Simulation summary

When Cd3ZnMg2Se3Te3 in No. 8 is calculated with r²SCAN, the min. optical phonon freq. at Γ (imag. as negative) is 39.83 1/cm.